First-principles data

crystal, space group, method, result
BaNiTe3, P21/m, r2SCAN, density ρ 5.99 g cm⁻³; formation energy with respect to competing phases 34 meV per atom; cohesive energy of the solid 3.65 eV per atom; electronic density of states at the Fermi level N(EF) 0.36 per eV per atom
N₂NiSr₂, I4/mmm, r2SCAN+rVV10, density ρ 4.85 g cm⁻³; formation energy with respect to competing phases -68 meV per atom; cohesive energy of the solid 4.45 eV per atom
B₂GaSc₂, P-6m2, r2SCAN, density ρ 4.29 g cm⁻³; formation energy with respect to competing phases 117 meV per atom; cohesive energy of the solid 5.35 eV per atom; electronic density of states at the Fermi level N(EF) 0.61 per eV per atom
CuO₄Y₂, Cmce, r2SCAN, density ρ 5.80 g cm⁻³; cohesive energy of the solid 6.32 eV per atom
AgAs₂P, I-42d, r2SCAN+rVV10, density ρ 5.37 g cm⁻³; formation energy with respect to competing phases 173 meV per atom; cohesive energy of the solid 3.05 eV per atom
In2Ta2O5, C2/m, r2SCAN, density ρ 6.24 g cm⁻³; formation energy with respect to competing phases 213 meV per atom; cohesive energy of the solid 6.07 eV per atom; electronic density of states at the Fermi level N(EF) 0.34 per eV per atom
HfMgPt₂Sb₂, Pmn2₁, r2SCAN+rVV10, density ρ 11.62 g cm⁻³; formation energy with respect to competing phases 360 meV per atom; cohesive energy of the solid 4.97 eV per atom; electronic density of states at the Fermi level N(EF) 0.08 per eV per atom
AlO₅Sr₂Y, P2₁/c, r2SCAN, density ρ 4.68 g cm⁻³; formation energy with respect to competing phases 2 meV per atom; cohesive energy of the solid 6.21 eV per atom
CoGa4, I4/mmm, r2SCAN, density ρ 7.12 g cm⁻³; cohesive energy of the solid 3.30 eV per atom; electronic density of states at the Fermi level N(EF) 0.241 per eV per atom
Cu₅Li₄O₁₀, C2/m, r2SCAN, density ρ 4.59 g cm⁻³; formation energy with respect to competing phases 81 meV per atom; cohesive energy of the solid 3.93 eV per atom
Os₈TaTi, Pm, r2SCAN, density ρ 19.96 g cm⁻³; formation energy with respect to competing phases 145 meV per atom; cohesive energy of the solid 7.86 eV per atom; electronic density of states at the Fermi level N(EF) 0.91 per eV per atom
O₇RuV₂, Cmmm, r2SCAN+rVV10, density ρ 3.63 g cm⁻³; cohesive energy of the solid 5.73 eV per atom